ordered Ba0.25Ca0.75CuN in P-42m was studied in r2SCAN, where its net magnetization equals 0.0 Bohr magnetons per atom.

LiCuGaAlS4 in I-4 was studied in r2SCAN+rVV10, where its net magnetization equals 0.0 Bohr magnetons per atom.

Within r2SCAN, intermetallic YHf2Re6 in I4_1/amd is found to have a net magnetization of 0.0 Bohr magnetons per atom.

intermetallic Fe3RhPtGa in Imm2 was studied in r2SCAN, where its net magnetization equals 1.6 Bohr magnetons per atom.